orthorhombic N3 W1 Y1 [#40] by r2SCAN → average frequency weighted by the Y partial VDOS 155 cm-1, average frequency weighted by the W partial VDOS 197 cm-1, average frequency weighted by the N partial VDOS 528 cm-1
ZrOSe [P213] by r2SCAN → average frequency weighted by the Zr partial VDOS 193 cm-1, average frequency weighted by the O partial VDOS 409 cm-1, average frequency weighted by the Se partial VDOS 168 cm-1